Simulation summary

crystal	space group	method	remark	energy relative to the composition-weighted average of Pb$_{2}$Sn$_{2}$SeTe$_{3}$ and Pb$_{2}$Sn$_{2}$SeS$_{3}$ in their Cmmm forms [meV/atom]
ordered PbSnSe$_{0.5}$Te$_{1.25}$S$_{0.25}$	C2/m	r2SCAN	doubtful: the cell and its end members may not have kept one structure	6.504
ordered PbSnSe$_{0.5}$Te$_{0.25}$S$_{1.25}$	Immm	LDA	doubtful: it includes the strain energy of another functional's geometry	24.02